With PET-OMat-S (machine-learned potential), we obtain for wurtzite AlN (P63mc) (+1.6% biaxial strain in the (11-20) plane) a lowest optical phonon at the zone centre (negative if imaginary) of 233.0 cm⁻¹.
With GGA-PBEsol, we obtain for ordered Zr$_{0.5}$Ti$_{0.5}$O$_{2}$ (P$\bar{4}$m2, #115) (external pressure of 10 GPa) a lowest optical phonon at the zone centre (negative if imaginary) of -129.9 cm⁻¹.
With GGA-PBE, we obtain for ordered Ga$_{0.5}$Al$_{0.5}$As$_{0.5}$Sb$_{0.5}$ (R3m, #160) (at the lattice parameters of GaAlPSb) a lowest optical phonon at the zone centre (negative if imaginary) of 50.25 cm⁻¹.
With GGA-PBEsol, we obtain for ordered Cd$_{0.5}$Zn$_{0.5}$Ga$_{2}$O$_{4}$ (F$\bar{4}$3m, #216) a lowest optical phonon at the zone centre (negative if imaginary) of 125.8 cm⁻¹, a mean electronic relative permittivity of 4.388, a long-wavelength refractive index (mean over directions) of 2.095 and a birefringence (extraordinary less ordinary index) of 0.000.
With SevenNet-l3i5 (machine-learned potential), we obtain for Nb$_{3}$CrO$_{8}$ (Immm, #71) a lowest optical phonon at the zone centre (negative if imaginary) of 82.57 cm⁻¹.
Calculations on SiSeH$_{2}$ (P4/mmm, #123) with GGA-PBEsol yield a lowest optical phonon at the zone centre (negative if imaginary) of -46.89 cm⁻¹.
With GGA-PBEsol, we obtain for γ-P$_{3}$N$_{5}$ (Imm2, #44) a lowest optical phonon at the zone centre (negative if imaginary) of 250.0 cm⁻¹, a mean electronic relative permittivity of 5.318 and a long-wavelength refractive index (mean over directions) of 2.306.
Calculations on TiSi$_{2}$ (Fm$\bar{3}$m, #225) with PET-MAD-S 1.6 (machine-learned potential) yield a lowest optical phonon at the zone centre (negative if imaginary) of 213.3 cm⁻¹.
With SevenNet-0 (machine-learned potential), we obtain for InGaSTe (Fmmm) a lowest optical phonon at the zone centre (negative if imaginary) of -75.44 cm⁻¹.
Calculations on chalcopyrite MgSiN$_{2}$ (external pressure of 2.5 GPa) with GGA-PBE yield a lowest optical phonon at the zone centre (negative if imaginary) of 294.8 cm⁻¹ and a mean electronic relative permittivity of 4.429.
With MACE-MPA-0 (machine-learned potential), we obtain for HfNiGe5 (P4/mmm) a lowest optical phonon at the zone centre (negative if imaginary) of -71.93 cm⁻¹.
With MACE-MPA-0+D3(BJ) (machine-learned potential), we obtain for KScHf2O6 (P4/mmm) a lowest optical phonon at the zone centre (negative if imaginary) of -312.8 cm⁻¹.